compound & functional & remark & result \\
\hline
interface between largely disordered TaY and Al2O3, interfacial oxygen 2 nm⁻² & r2SCAN with HSE06 band edges & a learned potential made the glass; doubtful & EF − Ev at the interface 5.257 eV \\
interface between SrZr and ZrO2 & r2SCAN with HSE06 band edges & a learned potential made the glass; doubtful & EF − Ev at the interface 4.34 eV \\
Ti3Ca on amorphous SiO2 & r2SCAN with HSE06 band edges & a learned potential made the glass; doubtful & EF − Ev at the interface 6.264 eV \\
Be3Sc on amorphous SiO2 & r2SCAN with HSE06 band edges & a learned potential made the glass; doubtful & EF − Ev at the interface 5.889 eV \\
CoAl (110) [Pm-3m] contact on Bi2Se3 (0001) [R-3m] & r2SCAN+rVV10 with HSE06 band edges & this method failed a lab check: a barrier's change between two metals on one substrate & EF − Ev at the interface 0.87 eV \\
interface between AlCo and ZrO2 & r2SCAN with HSE06 band edges & a learned potential made the glass; doubtful & EF − Ev at the interface 3.931 eV \\
amorphous Ta0.9Pr0.1O2.4 on GaN & r2SCAN with hybrid band edges & a learned potential made the glass; 4f levels left out & valence-edge offset (barrier for holes) 1.084 eV \\
interface between crystalline Mo3NbC4 and ZrO2 & r2SCAN with HSE06 band edges & a learned potential made the glass; doubtful & EF − Ev at the interface 3.745 eV \\
ZrSi on amorphous ZrO2 & r2SCAN with HSE06 band edges & a learned potential made the glass; doubtful & EF − Ev at the interface 4.165 eV \\
interface between crystalline Ta3Be and HfO2, interfacial oxygen 4.5 nm⁻² & r2SCAN with HSE06 band edges & a learned potential made the glass; doubtful & EF − Ev at the interface 4.114 eV \\
Zr0.6Ta0.4O2.2/4H-SiC insulator-semiconductor interface & r2SCAN with hybrid band edges & a learned potential made the glass & valence-edge offset (barrier for holes) 2.021 eV \\
interface between Ni3Pt and HfO2 & r2SCAN with HSE06 band edges & a learned potential made the glass; doubtful & EF − Ev at the interface 3.326 eV \\
interface between crystalline Ta3Pb and ZrO2 & r2SCAN with HSE06 band edges & a learned potential made the glass; doubtful & EF − Ev at the interface 4.191 eV \\
TmIn3 (110) [Pm-3m] contact on Bi2Sn2O7 (110) [Fd-3m] & r2SCAN+rVV10 with HSE06 band edges & this method failed a lab check: a barrier's change between two metals on one substrate; 4f levels left out & EF − Ev at the interface 3.09 eV \\
Co3Al on amorphous ZrO2 & r2SCAN with HSE06 band edges & a learned potential made the glass; doubtful & EF − Ev at the interface 3.835 eV \\
interface between Ni and HfO2 & r2SCAN with HSE06 band edges & a learned potential made the glass; doubtful & EF − Ev at the interface 3.657 eV \\